First-principles data

ruthenium zinc antimonide Ru9Zn7Sb8 [No. 225], isolated Mn impurity
functional: r²SCAN
remark: it replaces Zn; with a chemical potential of -0.28 eV for the replaced atom
enthalpy of solution from the pure element: -0.56 eV

β-Ga2O3 [No. 12], substitutional Si on the Ga site, Wyckoff position 4i (0.09, 0, 0.29)
functional: r²SCAN with HSE06 band edges
(0/+1) defect level below the bottom of the conduction band: 0.03 eV
measured: Ga2O3 (β, C2/m): defect level below the conduction band 28 meV (for Si, shallow donor, neutral state of negative-U donor; Si assignment proposed, EPR temperature dependence)

MnC2O4·2H2O [C2/c], (20-1) surface, ending in 2 H over O and MnC2O4
functional: r²SCAN+U+rVV10
Δz of surface H (positive away from the slab center): -0.06 Å

Na3AsS3 [No. 198], As antisite on the Na site, crystallographic site 4a located at 0.31, 0.31, 0.31
functional: HSE06
remark: further charges may be stable
(0/+2) defect level above the top of the valence band: 1.50 eV
(0/+2) defect level below the bottom of the conduction band: 1.93 eV

4H-SiC, Si antisite on the C site next to the O interstitial
functional: r²SCAN
metastable (+2/+3) defect level above the top of the valence band: -0.16 eV
metastable (+1/+2) defect level above the top of the valence band: 1.13 eV
metastable (0/+1) defect level above the top of the valence band: 0.76 eV
metastable (−2/−1) defect level above the top of the valence band: 2.00 eV

La2O2(SO4) [No. 15], (20-1) face, 2 O termination above O, from the bulk band edges
functional: HSE06
ionisation energy: 7.24 eV

C15b Laves phase CaMgNi4(100) slab, a half layer of Ca termination above 2 Ni
functional: r²SCAN
WF: 2.90 eV

calcium indium phosphide Ca3In2P4 [No. 58], (110) face, P termination above In, Ca and P, from the bulk band edges
functional: HSE06
CBM depth below vacuum: 3.21 eV

intermetallic Au5Sn(10-11) slab [No. 155], a half layer of Sn termination above Au
functional: r²SCAN
γ_surf: 0.71 J m⁻²

PrZn11 [I41/amd], neutral Zn vacancy, site 8d at 0 0 0.5, Zn-rich
functional: r²SCAN
formation energy before geometry optimization: 0.81 eV

monoclinic HfO2, substitutional F on the O site next to substitutional Sr on the Hf site
functional: r²SCAN
remark: the host may rearrange around F_O–Sr_Hf(+1); the host may rearrange around Sr_Hf(0)
binding energy (F_O^{+1} + Sr_Hf^{0} ⇌ (F_O–Sr_Hf)^{+1}, energy released on pairing): 0.64 eV

intermetallic Fe7Al12(10-1) slab [No. 2], Al termination above Al, FeAl2, Al, Fe5Al2, Al, FeAl2, Al, Al, Al and FeAl3
functional: r²SCAN
Δz of surface Al (positive away from the slab center): -0.24 Å

ScRuPdGa [F-43m], (100) surface, ending in half a plane of RuPd over ScGa
functional: r²SCAN
WF: 3.69 eV

molybdenum oxide MoO3 [No. 7]
functional: r²SCAN+rVV10
monolayer thickness excluding van der Waals radii: 6.54 Å
interlayer d-spacing of the bulk: 7.74 Å
shortest interlayer contact: 2.81 Å

neodymium copper tin sulfide Nd3CuSnS7 [No. 173], (10-10) face, S termination above S and Nd, from the bulk band edges
functional: r²SCAN
remark: 4f levels left out
ionisation energy: 5.67 eV

NaP [P212121], Ge on P's site, site 4a at 0.15 0.18 0.12
functional: r²SCAN with HSE06 band edges
unpaired electron count at charge +1: 0.00
unpaired electron count at charge 0: 1
unpaired electron count at charge -1: 0.00